DFT results

rev-vdW-DF2 gives Ni(cyclo[C(CHCH3)CHCHCHCH])(EtCp) adsorbed on Ni/Si-terminated NiSi(010) (axes b < a < c) (remark: an adsorbate's ring lies on the surface, and has nearly left its metal) a shortest Ni(adsorbate)–Ni(surface) bond length of 2.31 Å, a shortest adsorbate-to-substrate Ni–Si bond distance of 2.56 Å, a shortest adsorbate-to-substrate C–Si bond distance of 1.93 Å, a shortest adsorbate-to-substrate C–Ni bond distance of 2.26 Å, a longest C-C bond length in the adsorbate of 1.55 Å and a longest Ni-C bond length in the adsorbate of 2.07 Å.

rev-vdW-DF2 predicts that Ni(tmeda)(C2H5)Cl adsorbed on Ni(111) (tmeda: tetramethylethylenediamine) (remark: some starts fell apart, so it may be short-lived) has a shortest Ni(adsorbate)–Ni(surface) bond length of 2.35 Å, a shortest adsorbate-to-substrate C–Ni bond distance of 2.16 Å, a shortest adsorbate-to-substrate N–Ni bond distance of 2.22 Å, a shortest adsorbate-to-substrate Cl–Ni bond distance of 2.28 Å, a Ni–C bond distance in the adsorbate of 1.97 Å and a C–H bond distance in the adsorbate of 1.15 Å.

rev-vdW-DF2 predicts that Ni(CH2CHCH2)Cp adsorbed on Al/Ni-terminated NiAl(110) precovered with 22.4 Ni per nm² (supercell area of 0.94 nm²) has a shortest Ni(adsorbate)–Ni(surface) bond length of 2.42 Å, a shortest adsorbate-to-substrate C–Ni bond distance of 2.01 Å, a longest C-C bond length in the adsorbate of 1.47 Å and a longest Ni-C bond length in the adsorbate of 2.10 Å.